Simulation summary

| Crystal | Symmetry | Case | expt. | Method | Result |
|---|---|---|---|---|---|
| zinc-blende indium monophosphide | F-43m, #216 | at 8 GPa | InP (F-43m) at ambient pressure: electron mass = 0.08 m_e (300 K) | PBEsol+D3(BJ) | average electron effective mass 0.10 mₑ |
| ScAuGe | P63mc, #186 | - | - | GGA-PBE | formation energy per atom -0.73 eV per atom |